trigonal LiNaS4Ta2 in P-3m1, No. 164, -1% (0001) biaxial strain | DFT-r2SCAN (remark: without LO-TO splitting) | ω_max(Γ): 434 cm⁻¹
hexagonal AlCuNiTi in P-6m2, No. 187 | EAM (force field) | cell volume per atom: 15.1 Å³/atom
tetragonal AlHfIr2Y in I-4m2, No. 119, in the unit cell of YTiIr2Al | AM05 | density of states within about 0.2 eV of the Fermi energy: 0.647 states/eV per atom
hexagonal BiCa in P63/mmc, No. 194, +1.6% (0001) biaxial strain, out-of-plane dimension fixed | DFT (LDA) (remark: doubtful) | E_strain: 4.153 meV/atom